First-principles data

[r²SCAN] alpha-Al2O3, Hf substituting for Al complexed with N substituting for O, defect charge 0, C1 point symmetry (remark: the structure may be metastable in r2SCAN): mean N–Al distance (defect N to 2 Al neighbours) = 1.852 Å, total magnetic moment (spin contribution) = 0 μ_B